formula & space group & method & alloy formation enthalpy from the F$\bar{4}$3m parent compounds TiRuAl$_{2}$ and TiFeAl$_{2}$ [meV atom⁻¹] \\
\hline
Ti$_{2}$FeRuAl$_{4}$ & P$\bar{4}$m2 & MACE-MPA-0+D3(BJ) (machine-learned potential) & -1.527 \\